First-principles data

TiHf7O16 (space group P-4m2); PBE0; bandgap calculated with the PBE0 hybrid functional 6.04 eV